[SCAN+rVV10] monoclinic Sr4Mg4GaSn3 [Pm] (remark: doubtful: it includes the strain energy of another functional's geometry): heat of formation = -0.58 eV per atom
[DFT (r2SCAN)] monoclinic Co3CuAl4 [P2/m]: heat of formation = -0.34 eV per atom
[PET-OMAD-S (machine-learned potential)] monoclinic SrYAuSe3 [P2_1/m]: heat of formation = -1.49 eV per atom
[DFT-PBEsol] BaIn3Bi2 [C2/m]: heat of formation = -0.32 eV per atom
[DFT (LDA)] Zr3Nb3Sn2Pb [P-62m] (remark: doubtful: it includes the strain energy of another functional's geometry): heat of formation = -0.17 eV per atom
[BEEF-vdW] La3PdGe3 [Imm2] (remark: doubtful: it includes the strain energy of another functional's geometry): heat of formation = -0.83 eV per atom
[DFT (r2SCAN)] tetragonal YHfTiRh3 [I4/mmm]: heat of formation = -0.88 eV per atom
[optB88-vdW] Co4InSn4Pb3 [Amm2] (remark: doubtful: it includes the strain energy of another functional's geometry): heat of formation = 0.10 eV per atom